DFT results

optB88-vdW on rev-vdW-DF2 geometries run on bare Ni(111) surface, ordered monolayer of the phosphonic acid C12H11O3P (R-PO(OH)2 → RPO3H* + ½ H2, R = biphenyl-4-yl), 3.21 × 10¹⁴ molecules/cm², 1 per cell (remark: not checked against measurements; uncertain by about 0.2 μB) finished: change in slab spin moment due to the molecular overlayer (ferromagnetic state) = 0.2 μB per molecule
rev-vdW-DF2 run on bare Co(0001) surface, ordered monolayer of the thiol C6H5F9S (R-SH → RS* + ½ H2, R = 1H,1H,2H,2H-perfluorohexyl), 2.72 × 10¹⁴ molecules/cm², 1 per cell (remark: not checked against measurements; uncertain by about 0.2 μB) finished: change in slab spin moment due to the molecular overlayer (ferromagnetic state) = -0.7 μB per molecule